According to r2SCAN, Na$_{2}$LaYS$_{4}$ in P2/m has a hole mass (normal to the bc plane) of 1.2 m_e, a hole mass (along c) of 2.0 m_e and a hole mass (along b) of 2.2 m_e.
At the r2SCAN level, Cs2Be2O3 in P21/c shows a hole mass (along a) of 3.0 m_e.
At the r2SCAN level, LaYO$_{2}$Se in P2$_{1}$/m shows a hole mass (along b) of 0.36 m_e, a hole mass (at 2° from [101]) of 2.0 m_e and a hole mass (at 7° from [10−1]) of 3.8 m_e.
According to r²SCAN+rVV10, C$_{8}$H$_{10}$N$_{6}$O$_{5}$ in P2$_{1}$ has a hole mass (at 12° from [101]) of 3.2 m_e, a hole mass (along b) of 7.0 m_e and a hole mass (at 8° from [10−1]) of 18 m_e.
At the r²SCAN+rVV10 level, Sr2OTe in P4/nmm shows a hole mass (in the ab plane) of 4.7 m_e and a hole mass (along c) of 0.32 m_e.
According to r²SCAN+rVV10, Cs$_{2}$La$_{2}$HfSe$_{6}$ in C2/m has a hole mass (along b) of 0.71 m_e, a hole mass (along a) of 1.0 m_e and a hole mass (normal to the ab plane) of 17 m_e.
According to r2SCAN, ST12 germanium has a hole mass (in the ab plane) of 0.23 m_e and a hole mass (along c) of 0.75 m_e. When Ge (Fd-3m) is measured, the hole mass is 0.28 m_e (298 K). When Ge (diamond, Fd-3m) is measured, the hole mass is 0.34 m_e (300 K, density-of-states).
According to r2SCAN, GeNb3(PO4)6 in R3 has a hole mass (in the ab plane) of 18 m_e and a hole mass (along c) of 4.0 m_e.
According to r²SCAN+rVV10, C$_{12}$H$_{8}$Cl$_{2}$CuN$_{4}$ in P2$_{1}$/c has a hole mass (along a) of 3.2 m_e and a hole mass (along b) of 45 m_e.
According to r2SCAN, La(SeO$_{3}$)$_{2}$ in P2$_{1}$/c has a hole mass (at 13° from the normal to the ab plane) of 4.1 m_e, a hole mass (along b) of 6.5 m_e and a hole mass (at 13° from a) of 12 m_e.
At the r²SCAN+U+rVV10 level, Fr$_{2}$VCl$_{5}$ in P4/mmm shows a hole mass (in the ab plane) of 13 m_e and a hole mass (along c) of 9.4 m_e.
At the r²SCAN+rVV10 level, CsLaTeS in R3m shows a hole mass (in the ab plane) of 0.76 m_e and a hole mass (along c) of 5.6 m_e.